Computed values

1. pristine Si(001)(2×1), band of the Si-H stretch of SiH3 bonded to C (the higher in wavenumber of 2 such; one mode per cell) at the reacting site after the step SiH4(g) → SiH3* + H* (at the two atoms of one dimer (bare Si and bare C)), supercell cross-section 2.4 nm²: DFT-PBEsol (remark: not checked against measurements; another conformer than in r2SCAN+rVV10; the product may have lower forms) infrared intensity per cell for polarization perpendicular to the surface 17 km/mol
2. indium gallium oxide (amorphous, 1 In per 1 Ga), O atom (bonded to 2 In and 1 Ga; 3.49 Å from the defect) at interstitial H (charge +1; as a hydroxyl; nearest metals In at 2.6 Å, In at 2.6 Å, In at 3.0 Å, In at 3.4 Å and In at 3.4 Å): HSE06 on r²SCAN geometries (remark: such values missed their lab check; a learned potential made the glass) electric quadrupole coupling constant C_Q of the O-17 nucleus 5.83 MHz
3. diamond (C), interstitial magnesium atom, q = -2, defect density 1×10²⁰ cm⁻³, without phonon-carrier scattering: HSE06 (partly with r²SCAN force constants) + T-matrix and Boltzmann transport (remark: the same calculation in r2SCAN missed its lab check on dopants that give free carriers; from a small supercell, whose images affect the defect strongly) relative decrease in lattice thermal conductivity κ_L at 300 K 81 %, thermal resistivity increment ΔW (300 K) 1.6 m K/kW
4. fluorinated m-HfO2(-111), F areal density 18.3 × 10¹⁴ cm⁻², ligand transfer F* + B(OCH3)3 → OCH3* + BF(OCH3)2, which hands OCH3 to a top Hf atom (originally bonded to 5 F and 3 O), 1.31 nm^2 surface supercell: ωB97M-V//r²SCAN+rVV10 (remark: not checked against measurements; other bonds change too; the starting site has a lower form; the surface is metastable, as it has a lower form) energy of the adsorbed products relative to the separated reactants, before desorption -0.63 eV
5. clean (10-10)-oriented AlN surface, C atom (in CH3; bonded to 3 H, and to Al of the surface) of reacted SiMe3(NHSiMe3) (split into C5H16NSi2 (on Al and N) and CH3 (on Al)), coverage 0.59 × 10¹⁴ cm⁻²: r²SCAN ΔSCF on r²SCAN+rVV10 geometries (remark: its lab check passed, but had no case like this; other products may be lower) binding energy E_b of the carbon 1s level with respect to the vacuum level of the surface without adsorbates (calibrated to one measured line) 287.86 eV
6. GaN, defect pair of a missing nitrogen atom and gallium-site manganese, charge -1, spin 2, about C1 symmetry, nucleus: N with 4 Ga at 1.92 to 1.97 Å, 3.59 Å from the atom with the most spin, mean of 2 alike: hybrid DFT (HSE06) (remark: may be spin-contaminated) isotropic hyperfine parameter A_iso of ¹⁴N -5.57 MHz, ¹⁴N anisotropic hyperfine constant b (A∥ = a + 2b) -0.38 MHz, e²Qq/h (¹⁴N) -0.21 MHz, electric field gradient asymmetry parameter 0.76, spin-up minus spin-down electron count in the atom's Voronoi cell -0.042 electrons, N_s↑ − N_s↓ in the atom's PAW sphere -0.007 electrons
7. α-cristobalite SiO2(101) surface with 4.9 single silanol groups per nm², band of the Si-O stretch of OH bonded to Si (mixed with the motion of the slab's own bonds; one mode per cell) at the reacting site after the step O-Hf(OMe)3* + H2S → O-Hf(OMe)2(SH)* + MeOH (earlier: Hf(OMe)4 monomer binds at O-H and loses OMe as MeOH), supercell cross-section 1.6 nm²: rev-vdW-DF2 (remark: the product may have lower forms) average bond length for the stretching mode 1.643 Å
8. polar orthorhombic (Pca21) HfO2 with Ba on 6.25% of the cation sites and compensating vacancies on 3.12% of the O sites, (001) film at -2% biaxial strain, one quasi-random Hf30Ba2O62 cell, lowest unconstrained path found for polarization reversal in 32 formula units: DFT (r2SCAN) (remark: not checked against measurements; the path passes a structure below both polar states) switching barrier E_b 14.2 meV per formula unit
9. La,Ta-codoped polar orthorhombic HfO2 (Pca2₁) with 6.25% La and 6.25% Ta on the cation sites, +2% biaxially strained (001) film, disorder represented by a single Hf28La2Ta2O64 SQS, concerted polarization flip, polar and spacer layers exchanging roles: DFT-PBEsol (remark: not checked against measurements) switching barrier E_b 10.4 meV per formula unit, ΔE between final and initial polarization states, E_final − E_initial, with dopants kept on their original sites -3.9 meV per formula unit, spontaneous polarization P_s (half the switched charge along c) 44.1 μC/cm2
10. amorphous Ga-Zn oxide (Ga:Zn = 5:1), Ga atom (bonded to 5 O; to 4 O without the defect; 3.67 Å from the defect) at an O vacancy (charge +2; the missing O was bonded to 2 Ga and 1 Zn; nearest metals Zn at 2.2 Å, Ga at 2.4 Å, Ga at 2.9 Å, Zn at 3.3 Å and Ga at 3.3 Å): DFT (r2SCAN) (remark: not checked against measurements; a learned potential made the glass; includes a lasting rearrangement of the glass; without the cell's charged background, about 0.2 eV higher per unit of positive charge; with the core hole its sign may differ) initial-state Ga 1s core-level shift (CLS) from the mean Ga binding energy in the defect-free film 0.06 eV, initial-state Ga 1s core-level binding energy shift relative to the same atom in the defect-free structure 0.30 eV
11. Si0.5Ge0.5(100)-2×1 capped with one H per dimer atom, etch step H2O2(g) → H2O (near the surface, with no covalent bond to it) + O (on the site's own Ge and its neighbour Si), with the surface's Ge-Si (the named bond) parted (the first reaction of H2O2 near the Ge-Si dimer bond of (*Si)2(*SiH)GeH), near the site: one Si atom starts bonded to H at 1.49, Ge at 2.38, Ge at 2.39, Ge at 2.44 Å, 1.22 nm² cell: transition-state theory on RPBE//r²SCAN+rVV10 (remark: r2SCAN+rVV10 missed its lab check on barriers; another bond may react more easily; one random arrangement of the alloy) lg(r/s⁻¹) per free surface site at 25 °C, starting from the gas at a pressure of 1 Torr -10.5, lg(r/s⁻¹) per free surface site at 250 °C, starting from the gas at a pressure of 1 Torr -5.0, lg(r/s⁻¹) per free surface site at 600 °C, starting from the gas at a pressure of 1 Torr -1.8
12. one Cs atom on substrate-free monolayer 1H-WSe2 with a W-centred vacancy complex that includes all six Se neighbours, three from each face: rev-vdW-DF2 on r²SCAN+rVV10 geometries (remark: not checked against measurements; the empty opening is metastable; leaving the opening costs more) activation energy for penetration of the sheet from the site where it lands 1.11 eV
13. short-circuited TiN(111)/Hf0.5Zr0.5O2(001)/TiN(111) capacitor with a polar Pca2_1 film and Ti-terminated electrodes, N = 8 cation planes, ordered alloy, strained rock-salt TiN fitted to the film, atomically sharp single-domain model, polarization referenced to cubic fluorite, Nb replacing the electrode metal in the plane touching the top interface, polarization directed toward the top interface: RPBE on r²SCAN+rVV10 geometries (remark: the same calculation in HSE06 missed its lab check) electron injection barrier at the electrode from which the polarization points away 0.88 eV, conduction-band offset from the electrode Fermi level (P toward the interface) 1.67 eV, Schottky barrier for holes Φ_Bp (P away from the contact) 3.29 eV, p-type SBH (polarization into the interface) 2.50 eV
14. Si3N4 on the polar planes of GaN, interstitial H (charge +1; 0.2 Å into the amorphous Si3N4 from the interface at the N face (000-1) of GaN; nearest its centre are H at 0.0 Å, N at 1.0 Å and N at 2.3 Å) in a stack: PBEsol on HSE06 geometries (remark: atoms' shifts narrowly missed their lab check; one small model of the interface) initial-state contribution to the defect-induced Si 2p binding-energy shift ΔE_B of an individual atom 3.0 Å from the defect center (algebraically higher of 2 distinct shifts at that distance) 0.39 eV, defect-induced N 1s core-level binding energy shift (initial-state approximation, mean of 2 atoms at 3.2 Å from the defect centre) 0.43 eV, initial-state N 1s binding energy shift due to the defect, for a single atom 3.3 Å from the defect centre 0.42 eV, defect-induced Si 2p core-level binding energy shift (initial-state approximation, mean of 2 atoms at 3.3 Å from the defect centre) 0.32 eV
15. clean Ru(0001), C atom (bonded to H and 2 C, and to Ru of the surface; one of 5 alike) of intact adsorbed benzaldehyde, coverage 0.99 × 10¹⁴ cm⁻²: r²SCAN ΔSCF on r²SCAN+rVV10 geometries (remark: not checked against measurements) core-level C 1s binding-energy shift (relative to C bonded to H and 2 C in gaseous benzaldehyde, a mean over 5 such atoms, after adding the adsorbate-free surface's work function) -1.37 eV, initial-state part of the C 1s shift (relative to C bonded to H and 2 C in gaseous benzaldehyde, a mean over 5 such atoms, after adding the adsorbate-free surface's work function) 1.35 eV, final-state (screening) part of the C 1s shift (relative to C bonded to H and 2 C in gaseous benzaldehyde, a mean over 5 such atoms, after adding the adsorbate-free surface's work function) -2.72 eV
16. bare Rh(111), Ti atom (bonded to 4 O, and to Rh of the surface) of intact adsorbed Ti(OMe)4, coverage 1.01 per nm²: r²SCAN+rVV10 minimum bond distance r_min(Ti–O) 1.81 Å, maximum bond distance r_max(Ti–O) 2.01 Å, length of the Ti-Rh bond to the substrate 2.37 Å, height z (z = 0 at the top heavy atom of the adsorbate-free surface) 2.2 Å
17. clean Ta(110), reaction Ti(NMe2)3* → Ti(NMe2)2* + NMe2* (further dissociation; following Ti(NMe2)4 → Ti(NMe2)3* + NMe2*; the grafted Ti is bonded to three Ta of the surface), periodic surface cell, 1.23 nm²: r²SCAN+rVV10 (remark: not checked against measurements; the starting surface has a lower form) reaction energy to the product at the most stable site found 0.04 eV
18. Ga-site vacancy close to the Al2O3/In0.5Ga0.5As(110) interface, 5.0 Å into the In0.5Ga0.5As from interface 1, the upper (110) face of In0.5Ga0.5As against Al2O3, at a site bonded to 4 As, Fermi level at the VBM of In0.5Ga0.5As, against α-Ga: HISS (remark: one site in one model; not converged with the cell's size; a hybrid's energy for a metal is a doubtful reference; not checked against measurements) E_f (q = -2) 4.42 eV
19. m-ZrO2 (-111) slab in vacuum (P21/c, 5 cation layers), H2O coverage of 6 per 44 Å² on each side: one-shot HSE06 on r²SCAN+rVV10 orbitals and geometries (remark: not checked against measurements; some molecules are loosely bound and turn easily; sensitive to the arrangement of H; the k-mesh can miss a band edge) mean ionization potential (IP) of the top and bottom surfaces 6.35 eV, electron affinity χ (two-surface average) 0.96 eV
20. indium gallium oxide (amorphous, 3 In per 1 Ga), O atom (of a hydroxyl; neighbours In at 2.24 Å (which has 6 O), In at 2.40 Å (6 O), In at 2.47 Å (6 O); H at 0.977 Å; 0.98 Å from the defect) at interstitial H (charge +1; as a hydroxyl; nearest metals In at 2.4 Å, In at 2.6 Å, In at 2.6 Å, In at 2.8 Å and In at 2.9 Å): LAK on r²SCAN geometries (remark: such values missed their lab check; a learned potential made the glass) electric quadrupole coupling constant C_Q of the O-17 nucleus -6.33 MHz, quadrupolar asymmetry parameter η_Q 0.67
21. amorphous In-Zn oxide (In:Zn = 2:1), O vacancy with one H 2.7 Å away (charge 0; as H on metal; the missing O was bonded to 3 In; the metals nearest to the vacant site are In at 1.7 Å, Zn at 2.4 Å, In at 2.5 Å, Zn at 2.5 Å and Zn at 3.2 Å): LAK on r²SCAN geometries (remark: not checked against measurements; a learned potential made the glass; the structure isn't a minimum in HSE06; it may ionize in a larger cell; this form is never the stable one in HSE06) standard deviation of the complete electron paramagnetic resonance line shape from hyperfine coupling to indium, gallium and hydrogen nuclei 368.5 mT, RMS field spread σ_B of the whole In, Ga and H EPR hyperfine pattern about its center of gravity (largest single-nucleus contribution excluded) 18.0 mT, normalized participation ratio of the spin density (~170-atom cell) 0.038
22. am-InGaZnO4, O atom (bonded to 2 In, 1 Ga and 1 Zn; 2.61 Å from the defect) at an O vacancy with one H 3.5 Å away (charge -1; as H on metal; the missing O was bonded to 3 In and 1 Ga; the metals nearest to the vacant site are In at 1.6 Å, In at 1.8 Å, In at 2.2 Å, Zn at 3.5 Å and Ga at 3.6 Å): DFT (r2SCAN) (remark: not checked against measurements; a learned potential made the glass; metals trap two of the electrons, and in HSE06 such forms are almost never as stable as charge +1; without the cell's charged background, about 0.2 eV higher per unit of positive charge; with the core hole its sign may differ) initial-state O 1s core-level shift (CLS) from the mean O binding energy in the defect-free film 0.06 eV, initial-state O 1s core-level binding energy shift relative to the same atom in the defect-free structure 0.01 eV
23. O/NiSi(010) (coverage 10.6 atoms nm⁻², clean starting surface, Pnma cell with b shortest), reaction O(g) → O(surface), 1.13 nm^2 surface supercell: r²SCAN+rVV10 (remark: not checked against measurements; a rebuilt layer, which a real surface needn't reach; the starting surface has a lower form) cumulative average reaction energy up to this coverage, starting from zero -6.93 eV
24. AlNTi2 (space group P63/mmc), oxygen trapped by the nitrogen vacancy, N vacancy creation plus O insertion beside 6 Ti, chemical potentials set by O2 gas and pure nitrogen: PBEsol on rescaled r²SCAN geometries (remark: not checked against measurements) solution energy without ZPE correction -1.10 eV, E_sol incl. r2SCAN ZPE -1.06 eV
25. (001)-oriented polar orthorhombic Hf0.5Zr0.5O2 (space group Pca2_1) between short-circuited (110)-oriented molybdenum electrodes, 8 cation planes thick, ordered alloy, bcc Mo strained to fit the film, single domain, polarization counted from cubic fluorite, with Si in place of all the outermost cations at its top interface, polarized away from the top interface: TASK on r²SCAN+rVV10 geometries (remark: not checked against measurements) out-of-plane electric field E_z inside the film (negative if antiparallel to P) -1.2 MV/cm
26. β-N4Si3 (space group P63/m), defect pair of an interstitial hydrogen atom and a missing nitrogen atom, N sublattice position coordinated by 3 Si atoms, mean separation 1.73 Å, total spin magnetization 0 μB (charge state +2), 1 μB (charge state +1): DFT (r2SCAN) (remark: one charge is never the lowest (negative U); such values missed their lab check) emission FWHM at 0 K for electron capture in charge state +2 0.43 eV
27. gas-phase reaction Ru(EtCp)(dmpd) + Si(NH2)4 → Ru(dmpd)(NH2) + Si(NH2)3(cyclo[C(CH2CH3)CHCHCHCH]), second reactant: a molecular model of an amino group; surface modeled: silicon nitride; dmpd: 2,4-dimethylpentadienyl: transition-state theory with Eckart tunneling on PBE0-D3(BJ)//ωB97X-D3(BJ) (remark: not checked against measurements; another of the model's groups binds in the highest saddle, which may lie too low; a lower saddle may exist) common logarithm of the high-pressure limiting rate coefficient in cm³ molecule⁻¹ s⁻¹ at 100 °C -48.4, common logarithm of the high-pressure limiting rate coefficient in cm³ molecule⁻¹ s⁻¹ at 200 °C -41.1, common logarithm of the high-pressure limiting rate coefficient in cm³ molecule⁻¹ s⁻¹ at 300 °C -36.8, common logarithm of the high-pressure limiting rate coefficient in cm³ molecule⁻¹ s⁻¹ at 400 °C -33.8
28. ZrC (space group Fm-3m), Zn migration by the vacancy mechanism, on C's site, paired with a vacancy of C: RPBE on r²SCAN geometries (remark: not checked against measurements; activation energies built on it missed their lab check) migration barrier in all three dimensions 3.01 eV, highest transition-state energy among the impurity hops, referenced to the ground-state impurity–vacancy complex 1.69 eV
29. Ga dangling bond (backed by three N) with added SH near the interface of Al2SiO5 on GaN(0001), in the GaN, 0.8 Å away from interface 1 with Al2SiO5, gallium face (0001): DFT (r2SCAN) (remark: one site in one model; the site was built around H, so may be tight; a lower structure may be missing; the passivant also bonds to other atoms; includes a wider rearrangement of the stack; its depth differs with its charge; not checked against measurements) passivation reaction energy (negative if exothermic) exchanging atoms with orthorhombic S8 and H2 molecules (Fermi level at mid-gap of GaN) 1.39 eV, passivation ΔE (exothermic negative) for reaction with H2S giving off 1/2 H2, Fermi level at gap center of GaN 1.67 eV
30. the reaction H2* → 2 H* on Mo(321) precovered with 1.8 PhEt per nm², 1.67 nm² cell, PhEt: ethylbenzene: harmonic transition-state theory on RPBE//rev-vdW-DF2 base-10 logarithm of the per-site reverse rate constant in s⁻¹ at 300 °C and unit coverages 6.8, log10 γ (reaction probability per gas-phase collision with the surface, no blocking by the layer, 300 °C) -1.9
31. gaseous InMe3(PH3), name: trimethyl(phosphine)indium: binary-encounter-Bethe (BEB) theory on G0W0 levels//ωB97X-D3(BJ) (remark: this method missed its lab check) σ_max (total electron-impact ionization) 20.2 Å²
32. Si2Ta (space group P6222), vacancy-mediated niobium diffusion, occupying the Ta lattice site, associated with a missing Ta atom: RPBE on r²SCAN geometries (remark: not checked against measurements; an upper bound; activation energies built on it missed their lab check) migration energy along [001] 5.28 eV, E_m (3D), upper bound 5.30 eV, highest transition-state energy among the impurity hops, referenced to the ground-state impurity–vacancy complex 5.09 eV